AuSbSe in Pmn21 was studied in r²SCAN+rVV10, where its volume equals 25.6 Å³/atom.

hexagonal Sc<sub>6</sub>RhAl<sub>2</sub> in P-62m was studied in r²SCAN, where its volume equals 21.4 Å³/atom.

monoclinic Ba<sub>3</sub>PtGe<sub>3</sub> in C2/m was studied in r²SCAN, where its volume equals 29.6 Å³/atom.

monoclinic TiV<sub>2</sub>Se<sub>6</sub> in C2/m was studied in r²SCAN+rVV10, where its volume equals 21.5 Å³/atom.